Calculations on Ca2CoSi (space group R3m) with r²SCAN+rVV10 yield a magnetic moment per atom of 0.0 μB per atom.